| Compound | Case | Functional | Remark | Result |
|---|---|---|---|---|
| gas-phase reaction AsH2(NHMe) → AsH2 + NHMe | - | a collision-limit estimate on PBE0-D3(BJ) | not checked against measurements | upper bound on log10(k∞/s⁻¹) at 200 °C -7.9; upper bound on log10(k∞/s⁻¹) at 300 °C -3.3; upper bound on log10(k∞/s⁻¹) at 400 °C -0.1 |
| Mo((CH3)3CN)2(N(CH3)2)2 adsorbed on Mo(111) | - | rev-vdW-DF2 | some starts fell apart, so it may be short-lived | shortest bond between an Mo atom of the adsorbate and an Mo atom of the surface 2.70 Å; shortest N-Mo distance (adsorbate N, surface Mo) 2.09 Å; shortest C-Mo distance (adsorbate C, surface Mo) 2.46 Å; shortest H-Mo distance (adsorbate H, surface Mo) 2.07 Å; max. C-C bond length (adsorbate) 1.55 Å; maximum Mo–N bond distance in the adsorbate 2.42 Å |
| uncharged 180° domain wall in an SnS-type monolayer of SnSe | at +4% strain along the armchair axis with the other axis held, started between two rows, two walls per 10 cells | r²SCAN+rVV10 | not checked against measurements; the wall may be at a saddle, and functionals differ widely | σ<sub>DW</sub> (negative if stripe domains are more stable) 73.98 meV/Å; wall width (from the steepest gradient between rows) 4.1 Å; peak polar displacement between the walls normalised to that of the uniformly polarised layer 1.01 |
| amorphous SiO<sub>2</sub> surface with an OH density of 4.1 nm⁻² | reaction O-[C6H15Si]* + MoCl5 → O-MoCl4* + [C6H15Si]Cl at a full inhibitor layer of (tert-butyl)(dimethylamino)dimethylsilane (bound by SiMe2(tBu)(NMe2) + H* → SiC6H15* + C2H7N; 2.1 per nm²), supercell area 1.45 nm², p<sub>gas</sub> = 10 Pa | transition-state theory on optB88-vdW//r²SCAN+rVV10 | not checked against measurements; a higher saddle may lie on the way; one patch of a glass that a learned potential made; the slab has a lower form; with estimated vibrations | log10 of the net turnover frequency in s⁻¹ at 250 °C, neglecting competing reactions -22.7; log10 of the net turnover frequency in s⁻¹ at 400 °C, neglecting competing reactions -17.9; log10 of the net turnover frequency in s⁻¹ at 550 °C, neglecting competing reactions -14.9 |
| HfO<sub>2</sub>:La,Nb (6.25 and 6.25 cat%, respectively) in the monoclinic P21/c phase | epitaxial constraint: polar phase (001), biaxial strain +2%, orientation of lowest energy for this phase, 1 SQS, Hf<sub>28</sub>La<sub>2</sub>Nb<sub>2</sub>O<sub>64</sub> | r²SCAN+rVV10 | - | CN_eff(La) 6.6; mean bond distance of La to its bonded neighbours 2.349 Å; CN_eff(Hf) 6.6; mean bond distance of Hf to its bonded neighbours 2.125 Å; CN_eff(Nb) 6.1; mean bond distance of Nb to its bonded neighbours 2.031 Å |
| Al(N(CH<sub>3</sub>)<sub>2</sub>)F surface species on IrAl(110) whose outermost layer consists of Al and Ir atoms | - | rev-vdW-DF2 | - | shortest Al-Ir distance (adsorbate Al, surface Ir) 2.54 Å; shortest bond between an Al atom of the adsorbate and an Al atom of the surface 2.70 Å; shortest N-Al distance (adsorbate N, surface Al) 2.03 Å; aluminum–nitrogen bond length in the adsorbate 1.93 Å; carbon–nitrogen bond length in the adsorbate 1.48 Å; aluminum–fluorine bond length in the adsorbate 1.68 Å |
| W substituting for Zr in free-standing monolayer 1T-ZrSe<sub>2</sub> | - | rev-vdW-DF2 | a lower bound, as the guest's own compounds aren't counted; not checked against measurements | E<sub>f</sub> (q = 0, Zr-rich, μ_W = μ(bcc W)) 4.08 eV; E<sub>f</sub> (q = 0, Se-rich, μ_W = μ(bcc W)) 0.18 eV |
| amorphous phase of In-Ga-Zn-O with 3:1:1 cation stoichiometry | O atom (bonded to 2 Ga and 1 Zn; 3.47 Å from the defect) at an O vacancy holding two H (charge 0; as two H on metals; the missing O was bonded to 1 In and 3 Zn; nearest metals Zn at 1.9 Å, Zn at 2.1 Å, In at 2.1 Å, Zn at 2.8 Å and Zn at 3.3 Å) | r2SCAN | such values missed their lab check; a learned potential made the glass | ¹⁷O C_Q 4.36 MHz; electric field gradient asymmetry parameter 0.38 |
| an adlayer of NH on Si-terminated tetragonal MoSi2(112) | 1.24 nm² cell | RPBE//rev-vdW-DF2 | not checked against measurements; the surface itself rearranges; at best metastable in rev-vdW-DF2; a forced packing, past saturation | E<sub>form</sub> per adsorbate (mean, 17.7 nm⁻², reference states NH<sub>3</sub>(g), H<sub>2</sub>(g)) 0.64 eV; E<sub>form</sub> per adsorbate (mean, 19.4 nm⁻², reference states NH<sub>3</sub>(g), H<sub>2</sub>(g)) 0.97 eV |
| SiH2(NHtBu)2 adsorbed on bare Co(0001) | non-dissociative adsorption, θ = 0.68 nm⁻² | r²SCAN+rVV10 | at best metastable, as a reacted form is lower in r2SCAN+rVV10 | E<sub>def</sub>(surface) 0.17 eV; molecular deformation energy on adsorption 1.85 eV; adsorbate-slab interaction energy, excluding deformation energies -4.97 eV; non-local van der Waals contribution to the adsorption energy -0.93 eV |
| third transition state in the aqueous oxidation of the Ge-Si bond of Ge(SiH3)2F-SiH3 (a cluster model of SiGe) by HO2⁻ | 3 further explicit waters, etchant at 1 mol/L, multistep oxidation; at this point: Ge-O forms and O-O breaks | ωB97M-V/SMD//B3LYP-D4 | - | net atomic charge of the germanium centre from intrinsic atomic orbitals 0.04 e; IAO charge on the leaving Si 1.02 e; Ge-O Wiberg bond order (forming bond) 0.15 |
| wurtzite polymorph of AlN | +3% biaxially strained (0001) film, concerted polarization flip through the flat-layered hexagonal structure | r2SCAN | the same calculation in r2SCAN+rVV10 missed its lab check; real films switch at far lower fields | ideal coercive field from the steepest point of the switching energy profile, forward 25.5 MV/cm; intrinsic E<sub>c</sub> from the steepest slope of the path (backward) 25.6 MV/cm |